Computed values

rev-vdW-DF2 gives CNH2(a) → NH2(a) + C(a), NiSi(111), Ni/Si termination a d(C–N) at the transition state for the bond being cleaved of 2.26 Å, an imaginary frequency of the transition state (magnitude, rigid slab) of 284 cm-1, a net charge on the adsorbate at the saddle point (Bader partitioning) of -2.16 e and a ZPE(TS) − ZPE(reactant state) of -0.10 eV. scalar-relativistic LDA gives an isolated pair of neutral K and I atoms (lowest electronic state found, classical scattering by the repulsive part of the potential, by centre-of-mass energy) (remark: not checked against measurements) a momentum transfer cross-section σ_mt at a collision energy of 100 eV of 5.01 Å², a momentum transfer cross-section σ_mt at a collision energy of 300 eV of 2.93 Å², a momentum transfer cross-section σ_mt at a collision energy of 1000 eV of 1.45 Å² and a momentum transfer cross-section σ_mt at a collision energy of 3000 eV of 0.709 Å². ωB97M-V//ωB97X-D3(BJ) gives the gas-phase dissociation In(OMe)2 → In(OMe) + OCH3 (remark: not checked against measurements) a bond cleavage energy at 0 K of 1.06 eV. HSE06 ΔSCF on r2SCAN geometries gives an O atom (neighbours Ga at 1.77 Å (which has 4 O), Ga at 1.79 Å (4 O); 2.46 Å from the defect) at an O vacancy (charge 0; the missing O was bonded to 1 In, 2 Ga and 1 Zn; nearest metals Ga at 1.6 Å, In at 2.1 Å, Ga at 2.2 Å, Zn at 2.5 Å and Ga at 2.9 Å) in low-density a-InGaZnO4 (ρ = 4.75 g/cm³) (remark: not checked against measurements; a learned potential made the glass) an oxygen 1s core-level binding energy minus its mean value in the film without defects of -0.97 eV. DFT (r2SCAN) predicts that B diffusing interstitially in hexagonal NTa (P-6m2, No. 187) (in its equilibrium configuration B kicks out a host N atom and occupies its site) (remark: not checked against measurements; the path seems to pass a lower site, so the real barrier is higher; reaching this path from the most stable site may cost more) has a diffusion barrier in the (001) plane without zero-point correction of 0.61 eV and a (001) in-plane migration barrier with zero-point correction of 0.58 eV. DFT-PBEsol gives monoclinic (P21/c) ZrO2 with Cd on 6.25% of the cation sites and compensating vacancies on 3.12% of the O sites (stress-free, one quasi-random Zr30Cd2O62 cell) an average low-frequency dielectric constant at constant strain of 20.2, a lowest eigenvalue of the clamped static dielectric tensor of 17.3, a middle principal static relative permittivity at fixed strain of 21.1 and a largest principal static ε_r at constant strain of 22.2. hybrid DFT (HSE06) gives a Sn atom (bonded to 6 O at 2.05 to 2.08 Å; 6.4 Å into the rutile SnO2 from the interface) in a stack of amorphous SiO2 on rutile SnO2(101) (remark: one small model of the interface) a ground-state intrinsic atomic orbital (IAO) charge on the tin atom of 1.77 e. ωB97M-V//ωB97X-D3(BJ) gives gaseous PH2(OH) (name: hydroxyphosphine) an E(cation//cation) − E(cation//neutral) of -0.80 eV. DFT (r2SCAN) predicts that an O vacancy holding one H in amorphous Ga-Zn oxide (Ga:Zn = 1:1) (charge 0, with H bonded to Ga at 1.56 Å, and 2.40 Å from the nearest O) (remark: a learned potential made the glass) has a Bader atomic charge of H of -0.40 e. DFT (r2SCAN) gives a Ga atom (bonded to 5 O; 3.57 Å from the defect) at an O vacancy (charge 0; the missing O was bonded to 3 Ga; nearest metals Ga at 1.5 Å, Ga at 1.7 Å, Ga at 2.2 Å, Ga at 3.3 Å and Ga at 3.5 Å) in Ga2O3 (amorphous) (remark: such values missed their lab check; a learned potential made the glass) a ⁷¹Ga C_Q of 8.2 MHz and an asymmetry η_Q of the quadrupole coupling tensor of 0.73. hybrid DFT (HSE06) gives Cu_Zr in monoclinic O2Zr (charge -2, spin 1/2, about C1 symmetry, nucleus: Zr with 7 O at 1.99 to 2.29 Å, 3.75 Å from the atom with the most spin) (remark: not checked against measurements) a C_Q(⁹¹Zr) of -31.5 MHz and an asymmetry of the EFG tensor of 0.62. rev-vdW-DF2//r2SCAN+rVV10 predicts that the reaction SiH2Cl* → SiH2* + Cl* (decomposition of an adsorbed fragment; the group's Cl moves to a surface Si atom that is three or more bonds from its site, and its Si atom bonds to a surface Si atom that is two bonds from its site) at the two atoms of one dimer (Si-SiH2Cl and Si-Cl) on otherwise clean Si(001)-2×1 under −3.0% in-plane strain (2.22 nm² supercell) (remark: not checked against measurements; a state with two lone dangling bonds may have a lower, spin-polarized form) has an energy change of the reaction of -0.27 eV. HSE06 on r2SCAN+rVV10 geometries gives rock salt-type Al0.67Sc0.33N:La (8.33% of cations) (zero stress, one Al28Sc16La4N48 special quasirandom structure (SQS)) (remark: this method missed its lab check) a calculated band-gap energy (counting any defect levels) of 2.33 eV. PBEsol ΔSCF on r2SCAN geometries predicts that Zr_Ga in CuAu-I ordered As2GaIn (In and Ga in alternate (001) planes (the real alloy is mostly random), charge +1, atom: In with 4 As at 2.62 to 2.65 Å, 4.2 Å from the defect) (remark: such values missed their lab check, which had only other elements; one k-point can split like atoms by about 0.3 eV) has a binding-energy shift of the In 3d photoemission peak from its position in the defect-free material of 0.23 eV. rev-vdW-DF2 with HSE06 band edges predicts that Cr_In in cubic AlAs4In3 (P-43m, No. 215) (ordered compound, μ_i set to the pure elements) (remark: not checked against measurements) has an E_form (E_F at midgap) of 1.29 eV and a lowest-formation-energy charge state at midgap of 1 e. RPBE//r2SCAN+rVV10 gives the ligand transfer F* + Si(CH3)4 → CH3* + SiF(CH3)3, which hands CH3 to a top In atom (originally bonded to 3 O and 3 F) on fluorinated bixbyite In2O3(111), with 3.4 F per nm² (1.78 nm² cell) (remark: r2SCAN+rVV10 missed its lab check on barriers) a ΔE‡ relative to the adsorbed state of 2.10 eV, an E_TS relative to the separated reactants of 2.40 eV, an energy barrier of the back reaction from the adsorbed products of 1.54 eV and an overall barrier including desorption (largest rise from any state to a later one) of 2.40 eV. harmonic transition-state theory on RPBE//rev-vdW-DF2 predicts that Al(CH2CHCH2)(C2H5)(ads) → Al(CH2CHCH2)(ads) + C2H5(ads) on mixed-terminated (Al/Co) CoAl(110) has a log10(k_f/s⁻¹) at 200 °C of -0.3, a log10(k_f/s⁻¹) at 300 °C of 1.9, a log10(k_f/s⁻¹) at 400 °C of 3.4 and a log10 k_b (s⁻¹ per site, unit coverages) at 300 °C of 6.5. HSE06-D3(BJ)//r2SCAN+rVV10 gives the reaction Zn* + PMe3(g) → Zn(PMe3)* at a top Zn atom (originally bonded to 4 Cl) on (100)-oriented δ-ZnCl2 surface (1.82 nm² supercell) (remark: not checked against measurements) a reaction energy for uptake of the ligand of -1.15 eV. PBE0-D3(BJ) gives the gas-phase reaction TiMe4 → TiMe3 + Me a Ti-C bond distance to the departing ligand in the reactant complex of 2.063 Å, a total WMBO to the leaving ligand of 0.90, a relaxed force constant of the cleaved bond, before cleavage of 195 N/m, a net charge on the dissociating ligand in the undissociated reactant from Bader analysis of -0.49 e and an electronic dissociation energy to unrelaxed fragments of 311 kJ/mol. RPBE predicts that Nb_6 cluster on the clean TiN(100) surface (most stable cluster geometry obtained, surface reaction not included) (remark: the same calculation in r2SCAN+rVV10 missed its lab check; a larger cell may hold a lower, longer shape; the program warned about an electronic state) has an E_b/n relative to isolated adatoms (positive = attractive) of 2.15 eV, an energy required to detach a single atom from the cluster onto the bare surface as an isolated adatom of 3.06 eV, an energy per atom relative to the bulk metal of 1.40 eV, an E_bind per atom, free-atom reference (positive = stable) of 4.99 eV, an E_4 + E_2 − E_N (adsorbed clusters, N the total number of atoms) of 2.08 eV and an E_3 + E_3 − E_N (adsorbed clusters, N the total number of atoms) of 3.83 eV. r2SCAN+rVV10 gives a surface Mo atom (bonded to H and 10 Mo, and to Si of the adsorbate; 0.1 Å above the adsorbate-free surface's top heavy atom; one of 6 alike) beside intact adsorbed trisilylamine on clean Mo(110) surface (coverage = 0.89/nm2) (remark: partly dissociated, with a bond stretched by over 18%; at best metastable, as a reacted form is lower) an interatomic distance between bonded Mo and H atoms of 1.82 Å, a shortest Mo–Mo bond length of 2.67 Å, a longest Mo–Mo bond length of 3.18 Å and a bond length between surface Mo and adsorbate Si of 2.57 Å. DD-PBE0 on HSE06 geometries gives the As_Si–As_Si center in α-quartz O2Si (charge +1, spin 1/2, about C1 symmetry, nucleus: As with 4 O at 1.68 Å, part of the defect, 3.15 Å from the atom with the most spin) (remark: this charge is never the stable one; the isotropic part lacks core polarization) an isotropic hyperfine coupling to arsenic-75 of -29.8 MHz and a ⁷⁵As dipolar hyperfine coupling A_dip (A∥ = A_iso + 2A_dip) of 4.27 MHz. RPBE//r2SCAN+rVV10 gives single-layer MoS2 with 1.4 adsorbed H atoms per nm² (1.40 nm² supercell) a vacuum potential energy step change from the unmodified surface, relative to the deep-slab potential of -0.30 eV. binary-encounter-Bethe (BEB) theory on Hartree-Fock orbitals with an ωB97M-V threshold gives gaseous Mo(O)H (name: hydridooxomolybdenum) (remark: not checked against measurements; Hartree-Fock's electronic state may differ from DFT's) an electron-impact ionisation rate coefficient for Maxwellian electrons at kT = 2 eV of 3.1e-16 m³/s, an electron-impact ionisation rate coefficient for Maxwellian electrons at kT = 3 eV of 2e-15 m³/s, an electron-impact ionisation rate coefficient for Maxwellian electrons at kT = 5 eV of 1.1e-14 m³/s and an electron-impact ionisation rate coefficient for Maxwellian electrons at kT = 10 eV of 5e-14 m³/s.